Relaxed structures from a DFT study of interstitial H near the interface of pseudomorphic Al0.5Ga0.5N on GaN(0001)

They can include metastable forms and reference structures, such as a clean host or a free molecule. Learned potentials proposed many of the starting structures, and made any amorphous part.

A periodic cell (Al40Ga120HN160, charge +1), relaxed in r2SCAN:
321
Lattice="12.7344 0 0 0 11.0283 0 0 0 25.6158" pbc="T T T"
N 0.002 1.844 0.727
N 3.183 1.843 0.68
N 6.373 1.844 0.725
N 9.552 1.841 0.682
N 1.591 4.598 0.682
N 4.78 4.599 0.726
N 7.96 4.598 0.681
N 11.146 4.601 0.728
N 0 7.355 0.682
N 3.188 7.357 0.73
N 6.369 7.354 0.679
N 9.556 7.357 0.727
N 1.596 10.115 0.73
N 4.777 10.113 0.684
N 7.965 10.115 0.725
N 11.143 10.113 0.681
Ga 1.598 0.929 1.339
Ga 4.773 0.925 1.324
Ga 7.967 0.927 1.343
Ga 11.139 0.92 1.332
Ga 0.006 3.684 1.344
Ga 3.18 3.679 1.33
Ga 6.376 3.684 1.342
Ga 9.548 3.677 1.332
Ga 1.587 6.433 1.329
Ga 4.786 6.438 1.339
Ga 7.958 6.433 1.331
Ga 11.15 6.44 1.345
Ga 3.191 9.198 1.341
Ga 6.369 9.189 1.324
Ga 9.559 9.197 1.343
Ga 12.729 9.191 1.329
N 1.595 0.93 3.299
N 4.777 0.931 3.288
N 7.964 0.924 3.302
N 11.143 0.923 3.296
N 0.004 3.683 3.304
N 3.184 3.681 3.295
N 6.373 3.683 3.301
N 9.552 3.68 3.295
N 1.591 6.436 3.295
N 4.785 6.436 3.299
N 7.963 6.436 3.295
N 11.149 6.44 3.304
N -0.001 9.193 3.295
N 3.191 9.198 3.309
N 6.377 9.19 3.288
N 9.558 9.195 3.303
Ga 3.186 1.846 3.923
Ga 6.373 1.846 3.921
Ga 9.555 1.844 3.929
Ga 12.733 1.845 3.924
Ga 1.594 4.599 3.927
Ga 4.779 4.597 3.923
Ga 7.965 4.6 3.928
Ga 11.143 4.6 3.926
Ga 3.188 7.345 3.905
Ga 0.004 7.357 3.93
Ga 6.375 7.354 3.923
Ga 9.555 7.356 3.925
Ga 1.585 10.121 3.905
Ga 4.797 10.124 3.892
Ga 7.967 10.114 3.921
Ga 11.145 10.116 3.927
N 0.001 1.844 5.888
N 3.184 1.844 5.888
N 6.372 1.845 5.885
N 9.553 1.843 5.89
N 1.596 4.601 5.891
N 4.778 4.598 5.887
N 7.963 4.599 5.889
N 11.144 4.602 5.888
N 0.009 7.361 5.896
N 3.194 7.357 5.88
N 6.373 7.354 5.888
N 9.556 7.356 5.888
N 1.598 10.12 5.88
N 4.813 10.133 5.865
N 7.967 10.113 5.886
N 11.148 10.116 5.891
Ga 3.229 9.22 6.355
Ga 1.59 0.932 6.514
Ga 4.78 0.939 6.505
Ga 7.962 0.923 6.516
Ga 11.142 0.927 6.52
Ga 3.187 3.683 6.518
Ga 6.373 3.681 6.515
Ga 9.554 3.681 6.52
Ga 12.732 3.683 6.517
Ga 1.597 6.433 6.514
Ga 4.785 6.432 6.513
Ga 7.967 6.434 6.518
Ga 11.146 6.438 6.521
Ga -0.001 9.2 6.514
Ga 6.386 9.188 6.504
Ga 9.556 9.191 6.516
H 2.232 8.641 8.08
N 3.065 9.126 8.443
N 4.751 0.905 8.469
N 7.95 0.913 8.478
N 11.137 0.921 8.48
N 1.579 0.952 8.48
N 3.183 3.681 8.479
N 6.368 3.663 8.477
N 9.55 3.677 8.478
N 12.727 3.69 8.478
N 1.606 6.445 8.485
N 4.798 6.412 8.48
N 7.962 6.431 8.477
N 11.148 6.441 8.483
N 0.008 9.202 8.486
N 6.342 9.179 8.468
N 9.54 9.188 8.478
Ga 6.366 1.833 9.115
Ga 9.544 1.84 9.114
Ga 3.175 1.854 9.122
Ga 12.709 1.863 9.121
Ga 1.585 4.591 9.116
Ga 4.786 4.571 9.122
Ga 7.961 4.591 9.115
Ga 11.134 4.602 9.119
Ga 6.381 7.34 9.121
Ga 9.55 7.35 9.119
Ga 12.731 7.355 9.13
Ga 4.827 10.14 9.125
Ga 7.955 10.107 9.115
Ga 11.125 10.113 9.115
Ga 3.231 7.226 9.198
Ga 1.499 10.216 9.197
N 4.751 10.097 11.045
N 3.176 1.84 11.071
N 6.352 1.827 11.07
N 9.543 1.837 11.067
N 12.723 1.84 11.077
N 1.589 4.597 11.069
N 4.77 4.59 11.077
N 7.954 4.593 11.068
N 11.134 4.596 11.075
N 3.184 7.338 11.108
N 6.365 7.349 11.07
N 0 7.355 11.078
N 9.544 7.35 11.075
N 1.575 10.12 11.108
N 7.942 10.104 11.069
N 11.135 10.11 11.068
Ga 1.582 0.941 11.733
Ga 4.761 0.919 11.719
Ga 7.953 0.917 11.706
Ga 11.13 0.919 11.72
Ga 3.177 3.678 11.724
Ga 6.366 3.67 11.709
Ga 9.543 3.673 11.718
Ga 12.726 3.68 11.712
Ga 1.575 6.423 11.737
Ga 4.79 6.42 11.733
Ga 7.957 6.427 11.72
Ga 11.136 6.433 11.712
Ga 3.169 9.185 11.72
Ga 6.358 9.18 11.719
Ga 9.541 9.189 11.708
Ga 12.71 9.186 11.736
N 1.617 0.941 13.67
N 4.737 0.896 13.676
N 7.984 0.936 13.654
N 11.105 0.901 13.681
N 0.027 3.696 13.659
N 3.148 3.658 13.684
N 6.394 3.691 13.657
N 9.515 3.658 13.68
N 1.555 6.414 13.69
N 4.805 6.448 13.67
N 7.923 6.415 13.681
N 11.169 6.452 13.659
N 3.208 9.208 13.659
N 6.325 9.172 13.675
N 9.575 9.209 13.656
N 12.696 9.172 13.689
Al 3.18 1.839 14.274
Ga 6.364 1.836 14.281
Al 9.544 1.838 14.267
Ga 12.725 1.842 14.288
Al 1.587 4.593 14.275
Ga 4.774 4.59 14.288
Al 7.955 4.594 14.268
Ga 11.138 4.596 14.283
Ga 3.181 7.351 14.288
Al 6.366 7.352 14.273
Ga 9.547 7.353 14.282
Al 12.727 7.351 14.276
Ga 1.585 10.111 14.288
Al 4.769 10.108 14.273
Ga 7.954 10.11 14.28
Al 11.134 10.111 14.272
N 3.148 1.819 16.163
N 9.513 1.819 16.159
N 0.024 1.856 16.239
N 6.392 1.854 16.234
N 1.556 4.575 16.164
N 4.802 4.612 16.239
N 7.922 4.576 16.16
N 11.168 4.613 16.236
N 6.332 7.335 16.162
N 12.697 7.333 16.165
N 3.21 7.37 16.238
N 9.576 7.37 16.236
N 1.617 10.127 16.238
N 4.738 10.09 16.161
N 7.983 10.126 16.233
N 11.104 10.091 16.162
Al 1.592 0.923 16.807
Ga 4.764 0.914 16.813
Al 7.96 0.922 16.804
Ga 11.129 0.915 16.812
Al 0 3.68 16.808
Ga 3.172 3.672 16.814
Al 6.369 3.678 16.806
Ga 9.539 3.672 16.81
Ga 1.58 6.428 16.813
Al 4.777 6.436 16.807
Ga 7.948 6.428 16.811
Al 11.143 6.436 16.807
Al 3.184 9.194 16.809
Ga 6.356 9.186 16.812
Al 9.55 9.193 16.806
Ga 12.721 9.186 16.813
N 1.624 0.941 18.698
N 7.991 0.94 18.695
N 0.032 3.698 18.698
N 6.4 3.697 18.697
N 4.808 6.455 18.697
N 11.175 6.455 18.697
N 3.216 9.212 18.698
N 9.583 9.212 18.696
N 4.741 0.901 18.767
N 11.108 0.902 18.767
N 3.149 3.659 18.768
N 9.516 3.659 18.765
N 1.558 6.416 18.768
N 7.925 6.416 18.766
N 6.332 9.173 18.767
N 12.7 9.173 18.767
Ga 0.005 1.844 19.339
Al 3.177 1.837 19.339
Ga 6.373 1.843 19.339
Al 9.544 1.837 19.337
Al 1.585 4.594 19.339
Ga 4.782 4.601 19.339
Al 7.953 4.594 19.337
Ga 11.147 4.601 19.339
Ga 3.189 7.358 19.34
Al 6.361 7.351 19.338
Ga 9.556 7.358 19.339
Al 12.727 7.351 19.338
Ga 1.597 10.115 19.34
Al 4.769 10.108 19.339
Ga 7.964 10.115 19.339
Al 11.135 10.108 19.337
N 3.147 1.819 21.229
N 9.514 1.82 21.227
N 1.555 4.577 21.229
N 7.923 4.577 21.227
N 6.331 7.334 21.229
N 12.698 7.334 21.229
N 4.739 10.091 21.229
N 11.106 10.091 21.228
N 0.03 1.858 21.299
N 6.398 1.858 21.298
N 4.806 4.616 21.298
N 11.173 4.615 21.298
N 3.214 7.373 21.299
N 9.581 7.373 21.298
N 1.622 10.13 21.299
N 7.99 10.13 21.298
Al 1.595 0.924 21.868
Ga 4.766 0.916 21.866
Al 7.963 0.924 21.867
Ga 11.133 0.916 21.866
Al 0.003 3.681 21.867
Ga 3.174 3.674 21.866
Al 6.371 3.681 21.867
Ga 9.541 3.673 21.866
Ga 1.582 6.43 21.867
Al 4.779 6.438 21.868
Ga 7.95 6.43 21.866
Al 11.146 6.438 21.867
Al 3.187 9.195 21.869
Ga 6.358 9.187 21.866
Al 9.555 9.195 21.867
Ga 12.725 9.188 21.866
N 1.628 0.943 23.763
N 4.742 0.903 23.826
N 7.996 0.943 23.762
N 11.109 0.902 23.825
N 0.036 3.7 23.762
N 3.15 3.66 23.825
N 6.404 3.701 23.762
N 9.518 3.659 23.825
N 1.558 6.417 23.826
N 7.926 6.416 23.825
N 4.812 6.457 23.763
N 11.179 6.457 23.762
N 3.22 9.214 23.764
N 6.334 9.174 23.826
N 9.588 9.214 23.762
N 12.701 9.174 23.826
Ga 0.005 1.845 24.388
Al 3.181 1.841 24.395
Ga 6.374 1.845 24.387
Al 9.549 1.84 24.397
Al 1.59 4.597 24.396
Ga 4.781 4.601 24.387
Al 7.958 4.597 24.396
Ga 11.148 4.601 24.389
Ga 3.189 7.358 24.389
Al 6.367 7.353 24.395
Ga 9.557 7.358 24.388
Al 12.732 7.354 24.396
Ga 1.597 10.116 24.389
Al 4.774 10.111 24.397
Ga 7.966 10.116 24.387
Al 11.141 10.111 24.396

A periodic cell (Al40Ga120HN160, charge +1), relaxed in r2SCAN:
321
Lattice="12.7344 0 0 0 11.0283 0 0 0 25.6158" pbc="T T T"
N 0.005 1.841 0.727
N 3.185 1.839 0.684
N 6.373 1.841 0.73
N 9.555 1.839 0.68
N 1.592 4.597 0.681
N 4.779 4.599 0.725
N 7.962 4.597 0.68
N 11.148 4.598 0.727
N 0.001 7.353 0.682
N 3.188 7.354 0.727
N 6.369 7.352 0.681
N 9.557 7.355 0.727
N 1.596 10.112 0.727
N 4.777 10.11 0.684
N 7.966 10.11 0.725
N 11.145 10.11 0.682
Ga 1.598 0.923 1.341
Ga 4.774 0.918 1.329
Ga 7.972 0.922 1.337
Ga 11.142 0.917 1.331
Ga 0.008 3.681 1.344
Ga 3.18 3.678 1.327
Ga 6.376 3.686 1.336
Ga 9.55 3.675 1.331
Ga 1.589 6.432 1.332
Ga 4.784 6.439 1.342
Ga 7.958 6.432 1.33
Ga 11.151 6.438 1.344
Ga 3.19 9.194 1.341
Ga 6.368 9.187 1.327
Ga 9.561 9.194 1.343
Ga 12.732 9.189 1.333
N 1.596 0.921 3.302
N 4.78 0.922 3.302
N 7.973 0.919 3.296
N 11.147 0.919 3.295
N 0.005 3.679 3.303
N 3.184 3.683 3.292
N 6.374 3.688 3.296
N 9.553 3.677 3.295
N 1.593 6.435 3.296
N 4.781 6.438 3.302
N 7.963 6.435 3.294
N 11.149 6.436 3.303
N 0.004 9.192 3.297
N 3.188 9.192 3.302
N 6.374 9.188 3.291
N 9.559 9.193 3.302
Ga 0.002 1.841 3.924
Ga 3.18 1.848 3.909
Ga 6.387 1.849 3.89
Ga 9.561 1.841 3.925
Ga 1.593 4.601 3.928
Ga 4.777 4.6 3.92
Ga 7.968 4.601 3.924
Ga 11.146 4.598 3.925
Ga 0.004 7.356 3.929
Ga 3.185 7.352 3.923
Ga 6.374 7.352 3.926
Ga 9.556 7.354 3.924
Ga 1.595 10.111 3.926
Ga 4.783 10.101 3.909
Ga 7.966 10.108 3.92
Ga 11.149 10.111 3.929
N 0.006 1.842 5.889
N 3.191 1.847 5.882
N 9.56 1.839 5.888
N 6.404 1.858 5.864
N 1.594 4.599 5.89
N 4.777 4.598 5.886
N 7.965 4.599 5.888
N 11.145 4.597 5.888
N 0.003 7.357 5.89
N 3.188 7.355 5.889
N 6.372 7.353 5.889
N 9.555 7.353 5.887
N 1.602 10.115 5.895
N 4.787 10.111 5.882
N 7.965 10.108 5.886
N 11.15 10.111 5.89
Ga 4.821 0.946 6.362
Ga 1.591 0.927 6.514
Ga 7.977 0.914 6.504
Ga 11.149 0.918 6.517
Ga 0 3.681 6.52
Ga 3.184 3.687 6.514
Ga 6.372 3.692 6.504
Ga 9.556 3.678 6.516
Ga 1.592 6.438 6.517
Ga 4.779 6.437 6.518
Ga 7.966 6.436 6.515
Ga 11.146 6.435 6.519
Ga 0.006 9.193 6.521
Ga 3.19 9.187 6.513
Ga 6.379 9.187 6.513
Ga 9.56 9.188 6.518
H 3.818 0.364 8.094
N 4.658 0.853 8.436
N 1.601 0.929 8.488
N 7.933 0.905 8.471
N 11.134 0.914 8.476
N 3.172 3.709 8.477
N 6.343 3.659 8.471
N 9.544 3.667 8.475
N 12.729 3.676 8.482
N 1.586 6.445 8.476
N 4.776 6.436 8.481
N 7.962 6.417 8.475
N 11.142 6.431 8.48
N 0.007 9.197 8.48
N 3.199 9.199 8.488
N 6.393 9.167 8.477
N 9.556 9.185 8.479
Ga 9.55 1.835 9.113
Ga 12.716 1.838 9.117
Ga 6.416 1.865 9.129
Ga 1.569 4.62 9.118
Ga 4.766 4.608 9.124
Ga 7.961 4.588 9.113
Ga 11.134 4.594 9.117
Ga 3.176 7.345 9.119
Ga 6.382 7.326 9.119
Ga 9.552 7.344 9.118
Ga 12.729 7.359 9.116
Ga 1.588 10.108 9.133
Ga 7.973 10.093 9.123
Ga 11.146 10.106 9.116
Ga 3.094 1.947 9.194
Ga 4.828 9.98 9.194
N 3.173 1.849 11.102
N 6.34 1.821 11.052
N 9.539 1.833 11.063
N 12.724 1.834 11.074
N 1.586 4.597 11.071
N 4.765 4.593 11.076
N 7.95 4.585 11.064
N 11.132 4.589 11.073
N 3.177 7.349 11.075
N 6.368 7.347 11.071
N 9.543 7.345 11.074
N 12.731 7.353 11.069
N 1.589 10.108 11.083
N 4.782 10.096 11.102
N 7.954 10.101 11.075
N 11.141 10.107 11.069
Ga 1.573 0.914 11.726
Ga 4.759 0.91 11.731
Ga 7.955 0.909 11.708
Ga 11.131 0.913 11.718
Ga 3.172 3.694 11.743
Ga 6.357 3.676 11.709
Ga 9.543 3.67 11.717
Ga 12.726 3.676 11.71
Ga 1.581 6.433 11.722
Ga 4.773 6.435 11.713
Ga 7.956 6.423 11.72
Ga 11.139 6.43 11.708
Ga 3.171 9.18 11.726
Ga 6.38 9.173 11.744
Ga 9.553 9.183 11.71
Ga 12.726 9.186 11.723
N 1.617 0.935 13.666
N 4.738 0.897 13.682
N 7.981 0.935 13.652
N 11.105 0.899 13.679
N 0.027 3.692 13.658
N 3.147 3.659 13.693
N 6.393 3.687 13.652
N 9.514 3.654 13.678
N 1.557 6.414 13.683
N 4.804 6.449 13.66
N 7.924 6.409 13.68
N 11.17 6.449 13.657
N 3.211 9.205 13.667
N 6.336 9.167 13.693
N 9.579 9.205 13.657
N 12.699 9.17 13.683
Al 3.177 1.837 14.275
Ga 6.364 1.835 14.287
Al 9.545 1.836 14.267
Ga 12.727 1.838 14.285
Al 1.583 4.595 14.275
Ga 4.774 4.595 14.288
Al 7.955 4.59 14.267
Ga 11.138 4.594 14.281
Ga 3.181 7.348 14.288
Al 6.365 7.345 14.275
Ga 9.549 7.349 14.282
Al 12.729 7.35 14.27
Ga 1.587 10.107 14.289
Al 4.772 10.104 14.275
Ga 7.961 10.107 14.287
Al 11.139 10.107 14.269
N 3.148 1.817 16.164
N 9.513 1.816 16.158
N 0.025 1.853 16.237
N 6.393 1.853 16.236
N 1.554 4.575 16.164
N 4.803 4.61 16.238
N 7.922 4.572 16.158
N 11.168 4.61 16.235
N 6.332 7.33 16.164
N 12.698 7.331 16.161
N 3.211 7.367 16.239
N 9.577 7.367 16.235
N 1.618 10.124 16.24
N 4.74 10.088 16.164
N 7.987 10.125 16.237
N 11.106 10.088 16.16
Al 1.592 0.92 16.808
Ga 4.764 0.912 16.814
Al 7.961 0.92 16.807
Ga 11.13 0.912 16.811
Al 0 3.677 16.807
Ga 3.172 3.67 16.812
Al 6.369 3.677 16.808
Ga 9.539 3.669 16.809
Ga 1.58 6.427 16.813
Al 4.777 6.434 16.809
Ga 7.949 6.425 16.811
Al 11.144 6.434 16.805
Al 3.185 9.191 16.808
Ga 6.357 9.183 16.812
Al 9.553 9.191 16.806
Ga 12.722 9.183 16.812
N 1.625 0.939 18.698
N 7.992 0.938 18.697
N 0.033 3.695 18.697
N 6.401 3.695 18.698
N 4.809 6.452 18.699
N 11.176 6.452 18.696
N 3.217 9.21 18.698
N 9.584 9.209 18.696
N 4.742 0.899 18.768
N 11.108 0.899 18.766
N 3.15 3.656 18.767
N 9.517 3.656 18.765
N 1.558 6.414 18.768
N 7.926 6.413 18.766
N 6.334 9.171 18.767
N 12.7 9.171 18.767
Ga 0.006 1.842 19.339
Al 3.177 1.834 19.339
Ga 6.374 1.841 19.34
Al 9.545 1.834 19.338
Al 1.585 4.591 19.338
Ga 4.782 4.598 19.34
Al 7.953 4.591 19.338
Ga 11.148 4.599 19.338
Al 6.362 7.348 19.338
Al 12.728 7.349 19.338
Ga 3.19 7.356 19.34
Ga 9.557 7.355 19.338
Ga 1.598 10.113 19.34
Al 4.77 10.105 19.339
Ga 7.966 10.113 19.339
Al 11.136 10.106 19.337
N 3.148 1.817 21.229
N 9.515 1.817 21.228
N 1.556 4.574 21.229
N 7.924 4.574 21.228
N 6.332 7.332 21.228
N 12.699 7.331 21.228
N 4.74 10.089 21.23
N 11.107 10.088 21.228
N 0.031 1.856 21.299
N 6.399 1.856 21.3
N 4.807 4.613 21.299
N 11.174 4.613 21.298
N 3.215 7.37 21.299
N 9.582 7.37 21.298
N 1.623 10.127 21.299
N 7.991 10.127 21.299
Al 1.596 0.922 21.868
Ga 4.767 0.914 21.867
Al 7.964 0.922 21.868
Ga 11.134 0.913 21.866
Al 0.004 3.679 21.867
Ga 3.175 3.671 21.867
Al 6.372 3.679 21.868
Ga 9.543 3.671 21.866
Ga 1.583 6.428 21.866
Al 4.78 6.436 21.867
Ga 7.951 6.428 21.866
Al 11.147 6.436 21.867
Al 3.188 9.193 21.868
Ga 6.359 9.185 21.866
Al 9.556 9.193 21.867
Ga 12.726 9.185 21.866
N 1.63 0.941 23.763
N 4.743 0.9 23.827
N 7.997 0.941 23.763
N 11.111 0.9 23.825
N 0.037 3.698 23.762
N 3.151 3.657 23.826
N 6.405 3.698 23.763
N 9.519 3.657 23.825
N 1.559 6.414 23.826
N 7.927 6.414 23.825
N 4.813 6.455 23.762
N 11.181 6.455 23.762
N 3.221 9.212 23.764
N 6.335 9.171 23.826
N 9.589 9.211 23.762
N 12.702 9.171 23.826
Ga 0.007 1.842 24.388
Al 3.183 1.837 24.398
Ga 6.374 1.842 24.388
Al 9.551 1.838 24.396
Al 1.59 4.595 24.397
Ga 4.782 4.6 24.387
Al 7.96 4.595 24.395
Ga 11.15 4.599 24.389
Al -0.001 7.352 24.398
Ga 3.19 7.356 24.388
Al 6.367 7.351 24.396
Ga 9.558 7.356 24.388
Ga 1.598 10.113 24.388
Al 4.775 10.108 24.398
Ga 7.967 10.112 24.387
Al 11.142 10.108 24.397

A periodic cell (Al40Ga120HN160, charge -1), relaxed in r2SCAN:
321
Lattice="12.7344 0 0 0 11.0283 0 0 0 25.6158" pbc="T T T"
N 0.003 1.839 0.728
N 3.178 1.844 0.675
N 6.374 1.846 0.72
N 9.55 1.837 0.682
N 1.59 4.592 0.673
N 4.778 4.597 0.717
N 7.959 4.592 0.673
N 11.145 4.597 0.725
N 3.184 7.355 0.714
N 6.369 7.353 0.669
N 9.557 7.359 0.719
N 12.729 7.357 0.673
N 1.592 10.115 0.72
N 4.775 10.115 0.67
N 7.964 10.115 0.72
N 11.142 10.109 0.682
Ga 4.771 0.927 1.33
Ga 11.138 0.916 1.346
Ga 3.181 3.679 1.345
Ga 9.546 3.673 1.343
Ga 1.581 6.429 1.327
Ga 4.782 6.438 1.343
Ga 7.96 6.429 1.328
Ga 3.189 9.197 1.344
Ga 6.363 9.191 1.332
Ga 12.732 9.191 1.347
Ga 1.6 0.923 1.359
Ga 7.963 0.923 1.359
Ga 0.007 3.679 1.355
Ga 6.372 3.685 1.357
Ga 11.149 6.439 1.353
Ga 9.555 9.197 1.359
N 1.599 0.918 3.31
N 4.774 0.944 3.272
N 7.957 0.918 3.31
N 11.141 0.915 3.3
N 0.001 3.672 3.305
N 3.185 3.688 3.298
N 6.367 3.69 3.306
N 9.551 3.67 3.297
N 1.573 6.425 3.27
N 4.778 6.44 3.282
N 7.974 6.425 3.27
N 11.145 6.433 3.302
N 0.004 9.193 3.302
N 3.187 9.195 3.283
N 6.365 9.193 3.276
N 9.548 9.195 3.309
Ga 0.003 1.832 3.942
Ga 6.364 1.849 3.939
Ga 9.55 1.833 3.945
Ga 3.188 1.85 3.943
Ga 1.591 4.599 3.939
Ga 7.963 4.599 3.939
Ga 11.142 4.593 3.938
Ga 3.17 7.348 3.907
Ga 6.382 7.349 3.91
Ga 0.002 7.353 3.939
Ga 9.55 7.352 3.936
Ga 4.777 10.131 3.912
Ga 11.144 10.106 3.948
Ga 4.775 4.619 3.96
Ga 1.608 10.103 3.961
Ga 7.942 10.103 3.961
N 3.109 7.314 5.82
N 6.442 7.315 5.823
N 4.777 10.201 5.825
N 0.002 1.826 5.898
N 9.55 1.826 5.899
N 3.178 1.868 5.896
N 6.374 1.868 5.894
N 1.578 4.586 5.893
N 4.776 4.645 5.912
N 7.974 4.586 5.893
N 11.143 4.589 5.895
N 9.566 7.353 5.891
N 12.72 7.353 5.893
N 1.627 10.092 5.912
N 7.925 10.092 5.912
N 11.143 10.103 5.901
Ga 1.607 0.904 6.528
Ga 7.944 0.904 6.528
Ga 11.143 0.91 6.53
Ga 4.776 0.95 6.514
Ga 0 3.664 6.528
Ga 3.193 3.707 6.529
Ga 6.358 3.707 6.529
Ga 9.552 3.665 6.528
Ga 1.574 6.427 6.513
Ga 7.978 6.427 6.514
Ga 11.142 6.433 6.528
Ga 0.021 9.193 6.528
Ga 9.531 9.192 6.528
Ga 4.775 6.564 6.561
Ga 3.291 9.132 6.56
Ga 6.262 9.134 6.56
H 4.774 8.274 7.193
N 1.583 0.926 8.492
N 4.775 0.918 8.482
N 7.966 0.926 8.492
N 11.143 0.922 8.491
N 3.18 3.67 8.491
N 6.371 3.67 8.494
N 9.552 3.681 8.488
N 12.732 3.681 8.49
N 1.594 6.436 8.481
N 4.775 6.387 8.547
N 7.957 6.436 8.482
N 11.142 6.436 8.491
N 3.142 9.216 8.546
N 6.409 9.216 8.543
N 9.557 9.192 8.492
N 12.728 9.193 8.49
Ga 3.183 1.833 9.113
Ga 6.367 1.832 9.116
Ga 9.553 1.845 9.116
Ga 12.733 1.844 9.119
Ga 1.597 4.601 9.114
Ga 4.774 4.573 9.136
Ga 7.956 4.601 9.114
Ga 11.141 4.599 9.118
Ga 0.006 7.356 9.114
Ga 3.192 7.359 9.121
Ga 6.358 7.36 9.118
Ga 9.545 7.355 9.116
Ga 1.571 10.121 9.136
Ga 4.776 10.101 9.118
Ga 7.977 10.121 9.136
Ga 11.144 10.11 9.116
N 3.184 1.838 11.078
N 6.367 1.836 11.084
N 9.555 1.844 11.079
N 12.73 1.842 11.084
N 1.594 4.598 11.078
N 4.773 4.582 11.103
N 7.961 4.598 11.078
N 11.14 4.598 11.082
N 0.002 7.356 11.077
N 3.179 7.351 11.093
N 6.372 7.354 11.087
N 9.548 7.353 11.083
N 1.577 10.116 11.103
N 4.777 10.114 11.087
N 7.968 10.116 11.102
N 11.145 10.113 11.079
Ga 1.591 0.925 11.711
Ga 4.773 0.919 11.716
Ga 7.963 0.925 11.71
Ga 11.14 0.92 11.715
Ga 0.001 3.681 11.704
Ga 3.179 3.672 11.72
Ga 6.371 3.674 11.709
Ga 9.549 3.679 11.714
Ga 1.59 6.434 11.716
Ga 4.777 6.431 11.701
Ga 7.957 6.434 11.716
Ga 11.144 6.438 11.703
Ga 3.182 9.195 11.701
Ga 6.368 9.193 11.712
Ga 9.556 9.193 11.711
Ga 12.729 9.191 11.721
N 1.623 0.942 13.668
N 4.744 0.905 13.69
N 7.992 0.942 13.668
N 11.111 0.903 13.688
N 0.031 3.697 13.663
N 3.15 3.659 13.691
N 6.402 3.695 13.668
N 9.521 3.661 13.687
N 1.559 6.417 13.689
N 7.93 6.416 13.689
N 4.807 6.453 13.664
N 11.175 6.454 13.662
N 3.214 9.212 13.664
N 6.337 9.175 13.688
N 9.585 9.21 13.668
N 12.701 9.173 13.692
Ga 0.001 1.842 14.276
Al 3.184 1.841 14.266
Ga 6.369 1.841 14.277
Al 9.552 1.842 14.265
Al 1.591 4.598 14.265
Ga 4.777 4.598 14.273
Al 7.961 4.598 14.265
Ga 11.144 4.599 14.274
Al 0 7.354 14.265
Ga 3.185 7.356 14.272
Al 6.368 7.355 14.261
Ga 9.553 7.354 14.276
Ga 1.593 10.112 14.274
Al 4.776 10.112 14.261
Ga 7.96 10.112 14.274
Al 11.143 10.112 14.266
N 3.151 1.821 16.163
N 9.519 1.822 16.162
N 0.03 1.859 16.237
N 6.397 1.857 16.239
N 1.559 4.578 16.162
N 4.806 4.614 16.236
N 7.927 4.578 16.162
N 11.173 4.615 16.236
N 6.335 7.335 16.16
N 12.701 7.335 16.162
N 3.213 7.372 16.235
N 9.582 7.372 16.238
N 1.621 10.129 16.237
N 4.743 10.093 16.16
N 7.99 10.129 16.237
N 11.11 10.094 16.163
Al 1.596 0.924 16.798
Ga 4.768 0.916 16.802
Al 7.964 0.924 16.798
Ga 11.135 0.918 16.804
Al 0.004 3.681 16.799
Ga 3.176 3.674 16.802
Al 6.372 3.681 16.798
Ga 9.544 3.674 16.803
Ga 1.585 6.431 16.802
Al 4.78 6.438 16.796
Ga 7.952 6.431 16.802
Al 11.147 6.438 16.799
Al 3.188 9.195 16.796
Ga 6.36 9.188 16.8
Al 9.555 9.195 16.798
Ga 12.727 9.188 16.802
N 1.627 0.942 18.692
N 7.995 0.942 18.692
N 0.035 3.699 18.693
N 6.403 3.699 18.692
N 4.811 6.456 18.691
N 11.178 6.456 18.693
N 3.219 9.213 18.691
N 9.587 9.213 18.692
N 4.744 0.903 18.762
N 11.111 0.903 18.763
N 3.152 3.66 18.762
N 9.52 3.66 18.763
N 1.56 6.417 18.762
N 7.928 6.417 18.762
N 6.336 9.174 18.762
N 12.703 9.174 18.763
Ga 0.008 1.845 19.333
Al 3.18 1.838 19.33
Ga 6.376 1.845 19.331
Al 9.547 1.838 19.332
Al 1.588 4.595 19.331
Ga 4.784 4.602 19.33
Al 7.955 4.595 19.331
Ga 11.151 4.602 19.333
Ga 3.192 7.359 19.331
Al 6.364 7.352 19.33
Ga 9.559 7.359 19.332
Al 12.73 7.352 19.331
Ga 1.6 10.116 19.331
Al 4.772 10.109 19.33
Ga 7.967 10.116 19.331
Al 11.139 10.109 19.331
N 3.148 1.82 21.221
N 9.517 1.82 21.222
N 1.556 4.577 21.221
N 7.925 4.577 21.221
N 6.333 7.334 21.22
N 12.699 7.334 21.221
N 4.741 10.092 21.221
N 11.108 10.092 21.221
N 0.032 1.859 21.292
N 6.4 1.859 21.291
N 4.808 4.616 21.29
N 11.175 4.615 21.292
N 3.215 7.373 21.29
N 9.583 7.373 21.291
N 1.623 10.13 21.291
N 7.992 10.13 21.291
Al 1.597 0.925 21.864
Ga 4.767 0.917 21.863
Al 7.965 0.925 21.864
Ga 11.134 0.916 21.866
Al 0.005 3.681 21.865
Ga 3.175 3.674 21.861
Al 6.373 3.682 21.862
Ga 9.543 3.673 21.864
Ga 1.583 6.43 21.863
Al 4.781 6.438 21.862
Ga 7.951 6.43 21.863
Al 11.148 6.438 21.864
Al 3.188 9.196 21.863
Ga 6.359 9.188 21.862
Al 9.557 9.196 21.864
Ga 12.726 9.188 21.863
N 1.628 0.943 23.755
N 4.742 0.905 23.818
N 7.997 0.943 23.755
N 11.109 0.901 23.822
N 0.036 3.698 23.757
N 3.15 3.659 23.815
N 6.405 3.7 23.752
N 9.518 3.657 23.82
N 1.557 6.415 23.817
N 7.927 6.415 23.817
N 4.813 6.457 23.752
N 11.18 6.456 23.755
N 3.22 9.215 23.753
N 6.335 9.174 23.816
N 9.589 9.215 23.755
N 12.7 9.174 23.818
Ga 0.006 1.843 24.396
Al 3.18 1.841 24.398
Ga 6.375 1.846 24.391
Al 9.549 1.838 24.403
Al 1.589 4.594 24.397
Ga 4.782 4.6 24.389
Al 7.957 4.594 24.397
Ga 11.149 4.6 24.394
Ga 3.189 7.358 24.387
Al 6.366 7.353 24.394
Ga 9.559 7.36 24.39
Al 12.731 7.354 24.397
Ga 1.597 10.116 24.391
Al 4.773 10.112 24.395
Ga 7.966 10.116 24.391
Al 11.141 10.11 24.403
